ZrIrAl (space group Amm2) / r2SCAN / density 10.19 g/cm3 / formation energy ΔE_cp relative to the most competing phases 125 meV atom⁻¹ / E_coh per atom 6.36 eV atom⁻¹ / electronic DOS g(E_F) 0.62 per eV per atom